DFT results

At the DD-RSH-CAM level, interstitial N in α-SrCN2 (space group Pnma) shows an E(2−/3−) - E_VBM of 5.45 eV and an E_CBM - E(2−/3−) of 0.95 eV.

At the r²SCAN level, an indium–barium defect pair (In_{Hf}–Ba_{Hf}) in monoclinic HfO2 (space group P21/c) shows a metastable E(2−/3−) - E_VBM of 1.39 eV.